Computed values

According to rVV10, C₁₀H₂I₂O₂S₂ [P2₁/c, No. 14] (under an applied pressure of 1.5 GPa) has an electron effective mass m* of 2.18 m_0.

According to vdW-DF, LaH₂Br [R3̄m, No. 166] has an electron effective mass m* of 3.69 m_0.

According to r²SCAN, Al₇P₂AsSb₄ [R3m, No. 160] has an electron effective mass m* of 0.17 m_0.

At the rev-vdW-DF2 level, InB₃N₄ [Cm, No. 8] (remark: doubtful: the gap is so narrow that the bands may be inverted) shows an electron effective mass m* of 0.26 m_0.

At the r²SCAN level, Rb₆OSe₂ [P3̄m1, No. 164] shows an electron effective mass m* of 0.32 m_0.

At the PBEsol level, La₂YBiO₄Te₂ [Amm2, No. 38] (uniaxially strained by -3% along [010]) shows an electron effective mass m* of 0.97 m_0.

As measured, SiC (phase not stated) has an electron mass of 0.6 m_e (mean value). According to GFN1-xTB (tight binding), 33R-silicon carbide has an electron effective mass m* of 0.58 m_0.

At the PBEsol level, Cs₂MoOCl₅ [I4mm, No. 107] shows an electron effective mass m* of 1.80 m_0.

According to r²SCAN, Cs2Rb2NiPdSe4 [Pmm2] has an electron effective mass m* of 0.78 m_0.

According to PBEsol, stannite-type copper zinc germanium sulfide has an electron effective mass m* of 0.10 m_0.

At the r2SCAN+D3(BJ) level, Zr3Pt4As4 [I-42m] shows an electron effective mass m* of 0.18 m_0.

At the rMS-RPBEl level, Ca₂VO₄ [Pbam, No. 55] (ferromagnetic) (remark: doubtful) shows an electron effective mass m* of 3.23 m_0.

At the LDA level, C2Cl4N3P [Cmcm] (at 0.5 GPa) shows an electron effective mass m* of 2.69 m_0.

At the r2SCAN+D3(BJ) level, Sc₂S₃ (scandium(III) sulfide) [Fddd, No. 70] (under an applied pressure of 1 GPa) (remark: doubtful) shows an electron effective mass m* of 0.44 m_0.

According to HISS, C₁₂H₈AuN₅O₃ [C2, No. 5] has an electron effective mass m* of 2.98 m_0.

According to TASK, AuS₂Cl [C222₁, No. 20] (uniaxially strained by +0.5% along [100]) has an electron effective mass m* of 0.70 m_0.

At the MS-B86bl level, C₂H₄P₄ [Cc, No. 9] (remark: doubtful) shows an electron effective mass m* of 5.18 m_0.

At the rev-vdW-DF2 level, SrB₂O₃F₂ [P31m, No. 157] shows an electron effective mass m* of 0.51 m_0.

At the PBEsol level, Mg₃Hg₂ZnTe₆ [Cm, No. 8] shows an electron effective mass m* of 0.09 m_0.

At the PBEsol level, Ba2HfGeO6 [P4/mmm] (remark: doubtful) shows an electron effective mass m* of 0.36 m_0.

At the PBEsol level, RbInI₄O₁₂ [C2, No. 5] (-0.5% biaxial strain parallel to (001)) shows an electron effective mass m* of 1.75 m_0.

At the rev-vdW-DF2 level, OCl₂ [I4₁/amd, No. 141] (under an applied pressure of 0.5 GPa) shows an electron effective mass m* of 0.62 m_0.

According to OFR2, NaLiSnF₆ [P312, No. 149] has an electron effective mass m* of 0.72 m_0.

According to rVV10, C₁₈H₁₈Cl₂N₂O₂ [P1̄, No. 2] ((010)-plane biaxial strain: -3%, cell clamped out of plane) (remark: doubtful) has an electron effective mass m* of 3.28 m_0.

According to r²SCAN, CsAlS₂ [C2/c, No. 15] (uniaxially strained by -2.25% along [010]) has an electron effective mass m* of 0.34 m_0.

At the r²SCAN level, BaCaNH [P6₃mc, No. 186] (uniaxially strained by +2.4% along [0001]) (remark: doubtful: two programs disagree under PBEsol) shows an electron effective mass m* of 2.71 m_0.

According to r2SCAN+rVV10, LiFeBr₂I₂ [C2, No. 5] (remark: doubtful) has an electron effective mass m* of 6.95 m_0.

According to LDA, SnMgSeTe [P6₃mc, No. 186] (remark: doubtful) has an electron effective mass m* of 0.30 m_0.

According to HLE17, Ge₂S₃Se [Cm, No. 8] has an electron effective mass m* of 0.74 m_0.

At the r²SCAN level, CS₁₄ [R3̄m, No. 166] (+3% biaxial strain parallel to (0001)) shows an electron effective mass m* of 0.73 m_0.

According to LDA, C₄H₁₁NO₂ [P2₁/c, No. 14] has an electron effective mass m* of 1.17 m_0.

At the PBEsol level, CaAg₂SnSe₄ [I4̄2m, No. 121] shows an electron effective mass m* of 0.11 m_0.